gallium nitride (GaN), B–Be defect pair (B_Ga–Be_Ga), charge 0, Cs symmetry, local vibrational mode: the 11th highest of 11, in a phonon gap by r2SCAN (remark: its lab check passed, but had no case like this) -> isotopic shift Δν in the harmonic approximation (¹⁰B relative to ¹¹B at the B atom of the defect) 1.5 cm⁻¹, harmonic wavenumber shift Δν for ¹⁵N-for-¹⁴N substitution at one nitrogen atom 1.60 Å from the defect's boron -6.5 cm⁻¹
cubic indium oxide, N–Ti defect pair (N_O–Ti_In), charge +2, C1 symmetry, local vibrational mode: the highest of 2, mainly a stretch of O-N by r2SCAN (remark: its lab check passed, but had no case like this) -> harmonic wavenumber shift Δν for ¹⁵N-for-¹⁴N substitution at the defect's nitrogen atom -14.5 cm⁻¹, Δω_harm (¹⁶O → ¹⁸O at an O site 1.51 Å from the defect N) -16.3 cm⁻¹